We ran DFT-r2SCAN on a (0001)-oriented MgZn₃ surface (R-3m, No. 166) (MgZn₂-terminated, with 3 Zn beneath and, on the other side, terminated by 3 Zn, with Mg beneath) and found that its mean E_surf is 0.91 J/m2 and its half the trace of the mean surface stress tensor (tensile positive) is 2.4 N/m.

When Co and Zr on each other's sites in Zr3Co (Cmcm) (charge: 0) is calculated with DFT-r2SCAN, the formation energy of a close antisite pair is 1.67 eV.

When a N-for-O substitution (N_O) in MgZn₂O₃ (Imm2, No. 44) (site 4d at 0 0.17 0.75, in the growth that favours it most) is calculated with r2SCAN with HSE06 band edges, the defect formation energy at mid-gap is 2.59 eV.

We ran r2SCAN with HSE06 band edges on a P-for-N substitution (P_N) in BaSi₆N₈ (Imm2, No. 44) (site 4c at 0.22 0 0.54) (remark: further charges may be stable) and found that its luminescence band width at 300 K for capture of an electron by the defect with charge +1 is 0.54 eV.

When a (101)-oriented MnGaAl surface (P4₂/mmc, No. 131) (terminated by half a plane of Ga, with Mn beneath) is calculated with DFT-r2SCAN, the surface energy is 1.69 J/m2.

We ran r2SCAN with HSE06 band edges on an O-for-P substitution (O_P) in GaAlP₂ (I-42d, No. 122) and found that its number of unpaired electrons per defect of charge +1 is 0.00, its number of unpaired electrons per defect of charge 0 is 1 and its number of unpaired electrons per defect of charge -1 is 0.00.

We ran r2SCAN+rVV10 with HSE06 band edges on a Nb-for-Th substitution (Nb_Th) in ThCl₄ (I4₁/amd, No. 141) (remark: further charges may be stable) and found that its no-phonon line energy for hole trapping by the defect in charge state -1 is 2.91 eV, its dFC (hole capture, initial charge state -1) is 0.67 eV, its mean energy of the phonons coupled to hole capture by a centre of charge -1 is 31 meV, its Huang–Rhys factor S (lower bound, hole capture, q = -1) is 21.6, its classical barrier for nonradiative hole capture in charge state -1 is 1.87 eV and its peak photon energy emitted if hole capture by the -1 charge state is radiative is 2.24 eV.

We ran r2SCAN+rVV10 on a (001)-oriented FeSb₂Se₄ surface (C2/m, No. 12) (Se-terminated, with Sb beneath) and found that its mean E_surf is 0.21 J/m2 and its half the trace of the mean surface stress tensor (tensile positive) is 0.3 N/m.